Within HSE06 ΔSCF on r2SCAN+rVV10 geometries, an O atom (bonded to C and Al, and to Zr of the surface) of intact adsorbed AlMe2(OiPr) on clean monoclinic ZrO2(-111) surface (θ = 0.75 nm⁻²) (remark: its lab check passed, but had no case like this) is found to have an O 1s binding energy (referenced to the vacuum level of the adsorbate-free surface, calibrated to one measured line) of 536.86 eV and a binding energy offset of the oxygen 1s photoemission peak from the substrate's own peak of 1.68 eV.